ordered Sn0.2Si0.8C (R3m) (sheared by +6.75% between the [1-100] and [0001] axes) was studied in GFN1-xTB (tight binding), where its electron band mass equals 0.69 mₑ.
Within GGA-PBEsol, YSc2InN4 (R-3m) (-3.6% uniaxial strain along [0001]) is found to have an electron band mass of 0.39 mₑ.
Pb3ZrTi2O9 (Pm) (-0.8% biaxial strain parallel to (010)) was studied in PBE+U, where its electron band mass equals 0.34 mₑ.
ordered Sc0.5Ga0.5N (P-4m2) was studied in GGA-PBEsol, where its electron band mass equals 0.30 mₑ.
Within PBE+D3(BJ), Sn3MgO4 (P4mm) is found to have an electron band mass of 0.49 mₑ.
Within GGA-PBEsol, GeSc2TiO6 (R3) (remark: doubtful) is found to have an electron band mass of 2.46 mₑ.
Within GGA-PBEsol, InAl3PAs3 (Pm) (-2.4% uniaxial strain along [001]) is found to have an electron band mass of 0.27 mₑ.
Within rev-vdW-DF2+U, rubidium nickel chloride (P6_3/mmc) (-2.25% biaxial strain parallel to (0001)) (remark: doubtful) is found to have an electron band mass of 5.43 mₑ.
Ba3HfSn2O9 (Pmmm) (lattice fixed to that of Ba3HfTi2O9) was studied in GGA-PBE, where its electron band mass equals 0.27 mₑ.
Within r2SCAN+D3(BJ), tetragonal lead monoxide is found to have an electron band mass of 0.33 mₑ.
HgZn4Se4Te (Imm2) was studied in r²SCAN, where its electron band mass equals 0.09 mₑ.
Rb3NbO8 (I-42m) (-1% biaxial strain parallel to (100)) was studied in GGA-PBE, where its electron band mass equals 2.25 mₑ.
Al3Sb2Bi (I-4m2) was studied in LDA, where its electron band mass equals 0.06 mₑ.
Within PBE+D3, Mg3Zn5S4Se4 (Pm) (+1.5% strain applied along the [010] axis) is found to have an electron band mass of 0.16 mₑ.
Pb3Ge3WO12 (R3) (+2% biaxial strain in the (0001) plane, other dimensions held) was studied in GGA-PBEsol (remark: doubtful), where its electron band mass equals 1.95 mₑ.
Within GGA-PBE, BaHg2Si2Se7 (Pc) (+3% biaxial strain parallel to (001)) is found to have an electron band mass of 0.35 mₑ.
Within SCAN, Al2CS (P3m1) (-2.4% biaxial strain parallel to (11-20), zero out-of-plane strain) is found to have an electron band mass of 0.37 mₑ.
Within r2SCAN+D3(BJ), SiPCl (P1) (-0.8% strain applied along the [001] axis) (remark: doubtful) is found to have an electron band mass of 0.85 mₑ.
Within GGA-PBE, CuBiF4 (R-3m) is found to have an electron band mass of 0.92 mₑ.
Sr3Ti2SnO9 (P4/mmm) was studied in optB88-vdW, where its electron band mass equals 0.63 mₑ.
YScO3 (P63/mmc) (+1.6% uniaxial strain along [1-100]) was studied in GLLB-SC, where its electron band mass equals 1.02 mₑ.
BeHgZn2Te4 (Pm) was studied in GGA-PBEsol, where its electron band mass equals 0.09 mₑ.
Within vdW-DF-C09, ordered Zr0.5Ti0.5O2 (Cmmm) (+0.5% biaxial strain parallel to (001)) (remark: doubtful) is found to have an electron band mass of 0.88 mₑ.
ordered CdSe0.25Te0.75 (Cm) (+2.4% biaxial strain parallel to (100)) was studied in PW91, where its electron band mass equals 0.05 mₑ.
Within GGA-PBEsol, ZrGeO4 (Cmmm) is found to have an electron band mass of 0.37 mₑ.
YbYH2O4 (Pm) (lattice fixed to that of LaYH2O4) was studied in GGA-PBEsol, where its electron band mass equals 0.41 mₑ.
Within GGA-PBEsol, GaLu3O6 (R3) is found to have an electron band mass of 0.36 mₑ.
ZrO2 (Pca21) (+2% biaxial strain in the (001) plane, other dimensions held) was studied in r²SCAN (remark: doubtful), where its electron band mass equals 2.28 mₑ.
vacancy-ordered double perovskite rubidium hexabromostannate (Fm-3m) (+1% biaxial strain parallel to (110)) was studied in GGA-PBE, where its electron band mass equals 0.40 mₑ.
Within PW91, tantala (Pmm2) (+3.6% biaxial strain parallel to (001)) is found to have an electron band mass of 0.54 mₑ.
Within vdW-DF-cx, Rb4ZnHgCl8 (Pm) is found to have an electron band mass of 0.81 mₑ.
Within RPBE, Ba2ZrPbO6 (P4/mmm) is found to have an electron band mass of 0.19 mₑ.